DFT results

With r²SCAN+rVV10, we obtain for RbErZnTe3 (space group Cmcm) an electric field gradient (EFG) V$_{zz}$ at rubidium nuclei of 0.58 ×10²¹ V/m², a η of the EFG at Rb of 0.40, a Rb NQCC (absolute value) of 1.86 MHz, a frequency of the uppermost Rb NQR line of 0.956 MHz, an electric field gradient (EFG) V$_{zz}$ at zinc nuclei of -2.63 ×10²¹ V/m² and a η of the EFG at Zn of 0.63.